DFT results

BaYCuTe₃ in Cmcm was studied in r²SCAN+rVV10, where its phonon cut-off frequency ν_max equals 200 cm^-1, its highest long-wavelength LO phonon frequency ω_LO equals 200 cm^-1, its first moment of the normalized phonon density of states equals 103 cm^-1, its equivalent Debye temperature for the first phonon frequency moment equals 197 K, its widest gap in the phonon density of states equals 0 cm^-1 and its zero-point vibrational energy equals 19.1 meV per atom.